DFT-PBE gives KO4Cl (F-43m) (at 4.5 GPa) a calculated lowest direct bandgap of 5.491 eV. As measured, KO4Cl (Pnma) at ambient pressure has a band gap of 6.0 eV (approximate value). PW91 predicts that Y4Pd4AlBi (P4/m) (+3% uniaxial strain along [100], other dimensions held) has a N(E) within ~0.2 eV of EF of 0.596 states/eV per atom and a uniaxial stress (+ tensile, − compressive) of 3.475 GPa. r2SCAN+D3(BJ) gives HfNbSe4 (P2/m) a N(E) within ~0.2 eV of EF of 0.408 states/eV per atom. DFT-r2SCAN predicts that MgAl2SnO6 (R32) (at 8 GPa) has an electron effective mass of 0.38 mₑ.